First-principles data

rev-vdW-DF2 run on CH3CN adsorbed on Si-terminated CoSi2(111) precovered with 5.4 N per nm², 1.12 nm² cell (remark: the surface itself rearranges; the layer has a lower arrangement that the search missed; may include a further rebuilding of the surface; the layer is metastable) finished: net charge of the adsorbed species by Bader analysis = -0.08 e, ΔΦ_ads = -1.09 eV, highest harmonic vibrational frequency of the adsorbate = 3024 cm^-1
ωB97M-V//r2SCAN+rVV10 with a CCSD(T) cluster correction run on Ge(100)-(2×1) bearing one H and one SH per dimer, with the SH groups lined up along one side of the row, etch step (*Ge)2(*GeH)Ge(SH) + HF(g) + H2O(g) → (*Ge)2(*GeH)GeF + H2O(g) + H2S(g) (HF replacing SH, with H2O as the proton's relay), initial-state site: d(Ge–S) = 2.26 Å, d(Ge–Ge) = 2.45, 2.46, 2.50 Å, cell area 1.28 nm² (remark: r2SCAN+rVV10 missed its lab check on barriers) finished: energy barrier from the adsorbed state = 1.50 eV, E_TS − E_separated reactants = 0.49 eV, reverse activation energy from the adsorbed products = 0.37 eV, overall barrier including desorption (largest rise from any state to a later one) = 1.50 eV
DFT-r2SCAN run on amorphous In-Ga-Zn oxide (In:Ga:Zn = 2:1:1), O atom (bonded to 4 In; 2.25 Å from the defect) at interstitial H (charge -1; as H on metal; nearest metals In at 1.8 Å, In at 2.1 Å, In at 2.8 Å, Ga at 3.1 Å and In at 3.2 Å) (remark: not checked against measurements; a learned potential made the glass; usually not the lowest form at this charge; without the cell's charged background, about 0.2 eV higher per unit of positive charge; with the core hole its sign may differ) finished: O 1s binding energy shift without final-state effects, relative to the O average in the defect-free film = 0.11 eV, initial-state ΔBE(O 1s) vs. the same atom without the defect = -0.15 eV
optB88-vdW on rev-vdW-DF2 geometries run on bare Ir(111), ordered monolayer of the phosphonic acid C18H39O3P (R-PO(OH)2 → RPO3* + H2, R = octadecyl) (remark: not checked against measurements; a thicker slab probably binds a little more strongly; a small difference, which magnifies errors) finished: reaction energy per additional molecule as coverage goes from 3.93 to 4.49 nm⁻² (negative if favourable) = -3.5 eV, reaction energy per additional molecule as coverage goes from 4.49 to 5.24 nm⁻² (negative if favourable) = -2.2 eV
r2SCAN on HSE06 geometries run on C (space group Fd-3m), Na on C's site, charge -2, spin 1/2, about C3v symmetry, nucleus: C with 4 C at 1.52 to 1.55 Å, 2.23 Å from the atom with the most spin, mean of 3 alike (remark: in a test radical the isotropic part was over 25% off the all-electron value) finished: A_iso(¹³C) = 46.3 MHz, ¹³C anisotropic hyperfine parameter b (A∥ = a + 2b) = 4.56 MHz
DD-PBE0 on HSE06 geometries run on wurtzite AlN (space group P63mc), B on Al's site next to a vacancy of N, charge 0, spin 1/2, about Cs symmetry, nucleus: N with 1 B at 1.60 Å and 3 Al at 1.90 to 1.94 Å, 1.6 Å from the atom with the most spin finished: ¹⁴N isotropic hyperfine coupling constant = 14.1 MHz, ¹⁴N dipolar HFCC A_dip (A∥ = A_iso + 2A_dip) = 1.81 MHz, ¹⁴N nuclear quadrupole coupling constant = 1.35 MHz, local spin population from Voronoi analysis = 0.045 electrons
PBEsol ΔSCF on r2SCAN+rVV10 geometries run on pristine monoclinic HfO2(001), C atom (in C3H9Si; bonded to 3 H and Si; one of 3 alike) of reacted SiMe3(NHSiMe3) (split into C3H10NSi (on Hf) and C3H9Si (on O)), adsorbate coverage of 0.95 per nm² (remark: not checked against measurements; the surface is metastable, as it has a lower form; other products may be lower) finished: core-level C 1s binding-energy shift (relative to C bonded to 3 H and Si in gaseous SiMe3(NHSiMe3)) = -0.08 eV
RPBE//rev-vdW-DF2 run on the reaction Ru(CH3NC(CH3)NCH2)(Me-amd)* → Ru(Me-amd)* + CH3NC(CH3)NCH2* on Ru(10-15), Me-amd: N,N'-dimethylacetamidinate finished: forward activation barrier from the adsorbed reactant = 0.42 eV
r2SCAN on HSE06 geometries run on cubic indium monophosphide (space group #216), N–vacancy defect pair (N_P–V_P), charge 0, spin 1/2, about C1 symmetry, nucleus: In with 3 P at 2.58 to 2.66 Å and 1 In at 3.24 Å, 4.24 Å from the atom with the most spin (remark: this charge is never the stable one) finished: local spin population from Voronoi analysis = 0.078 electrons
TASK on r2SCAN geometries run on Hf-doped MgZnO2 (Pmc2₁) with 3.12% of the Mg sites replaced by Hf (6.6×10²⁰ cm⁻³), atomically ordered alloy, neutral dopants on a regular lattice, r2SCAN cell of the dopant-free crystal, SOC off (remark: not checked against measurements) finished: calculated forbidden energy gap of the dopant-free host = 3.782 eV
RPBE at r2SCAN's lattice run on beta-gallium sesquioxide (space group #12), Be–S defect pair (Be_Ga–S_O), charge -1, at a 4-fold site of Ga and a 3-fold site of O, Cs symmetry finished: average distance between the defect Be atom and 3 neighboring O atoms = 1.632 Å
RPBE//r2SCAN+rVV10 run on 4H-SiC(000-1), with one H on each top C atom, after adsorbing 12.2 H per nm², 0.98 nm² cell (remark: a rebuilt layer, which a real surface needn't reach; on the hexagonally stacked one of this polytype's two terraces; r2SCAN+rVV10 missed its lab check on level shifts) finished: shift of the vacuum level from the unmodified surface, relative to the potential deep in the slab = 0.71 eV